Computed values

| crystal | system | theory | remark | result |
|---|---|---|---|---|
| Al on W's site in amorphous WSi2 | mean over sites | RPBE on r²SCAN geometries | not checked against measurements; a learned potential made the glass | substitution energy with bulk Al and bulk W as reference states 0.92 eV |
| Sn_i in amorphous Ta₅₀N₃₂O₁₈ | initially placed in the largest voids and relaxed, averaged over sites | RPBE on r²SCAN geometries | the same calculation in r2SCAN missed its lab check; a learned potential made the glass; some hops end in hardly any well; single hops understate the barrier to diffusion | lowest single-hop migration barrier 1.71 eV; E_sol at the TS of the minimum-barrier hop (vs. bulk Sn) 3.54 eV |
| grain-boundary Co in fcc Cu (Σ13 symmetric tilt, plane (510), axis [001]) | substitutional at Cu site, 1.02 solute atoms/nm² | PBEsol + Landauer transport | the same calculation in r2SCAN missed its lab check on pure metals' clean boundaries; the functionals differ widely on the added resistance; what a magnetic solute adds depends strongly on the functional; may not be converged | solute-induced increase in specific grain boundary resistance 0.069 fΩ m²; RA product 0.181 fΩ m²; ⟨R⟩, average electron reflection probability 17.0 %; G/A (Landauer) 0.9400 ×10¹⁵ S/m² |
| otherwise hydrogen-covered silicon (110) face | band of the bend of SiH bonded to three Si (mixed with the bend of SiH bonded to Ge and two Si; 2 modes per cell) at the reacting site after the step SiH2Cl2(g) → SiHCl2* + H* (at two bonded surface atoms (bare Ge and bare Ge)), slab model with a cell area of 1.3 nm² | DFT-PBEsol | not checked against measurements; the product may have lower forms | absolute IR intensity A per cell (E-field perpendicular to the surface) 1.3 km/mol |
| NH₂/H-terminated AlN(101̄0) (one NH₂ on each surface Al, one H on each surface N) | band of the N-H stretch of NH bonded to Al and Hf (one mode per cell) at the reacting site after the step N-H* + Hf(NEtMe)4 → N-Hf(NEtMe)3* + HNEtMe, slab model with a cell area of 0.9 nm² | DFT-PBEsol | not checked against measurements; the product may have lower forms; rough, from few k-points | total in-plane IR intensity per cell (both components added) 12 km/mol |
| gallium zinc oxide (amorphous, 1 Ga per 1 Zn) | Ga atom (bonded to 3 O and 1 H; to 4 O without the defect; 1.64 Å from the defect) at an O vacancy holding two H (charge +2; as one H on metal and a hydroxyl; the missing O was bonded to 2 Ga and 1 Zn; nearest metals Ga at 1.7 Å, Ga at 2.1 Å, Zn at 2.2 Å, Zn at 3.3 Å and Zn at 3.5 Å) | DFT (r2SCAN) | not checked against measurements; a learned potential made the glass; without the cell's charged background, about 0.2 eV higher per unit of positive charge; with the core hole its sign may differ | Ga 1s XPS binding energy shift (initial-state approximation) referenced to the mean of all Ga sites in the defect-free film 0.53 eV; initial-state gallium 1s core-electron binding energy minus that of the same atom without the defect 0.60 eV |
| non-crystalline HfO₂ with 6.7 surface OH groups per square nanometer | reaction OH* + PhCOOH → C7H5O2* + H2O (PhCOOH = benzoic acid), 1.19 nm² periodic slab model | ωB97M-V//r²SCAN+rVV10 | not checked against measurements; one patch of a glass that a learned potential made | energy of the adsorbed products relative to the separated reactants -1.67 eV; overall energy change from isolated reactants to isolated products (with annealing of the surface) -0.74 eV |
| gas-phase reaction Ge(nPr)Cl3 → GeHCl3 + propene | - | PBE0-D3(BJ) | not checked against measurements | single-step enthalpy barrier at 298 K 320.2 kJ/mol; one-step entropy change on activation at 298 K and 1 bar -7 J/(mol K) |